First-principles data

hexagonal titanium cobalt phosphide (TiCo6P4) (P-6m2) / r²SCAN / reflectance (λ = 450 nm) 51 % / reflectance (λ = 550 nm) 54 % / reflectance (λ = 633 nm) 54 % / reflectance (λ = 650 nm) 54 %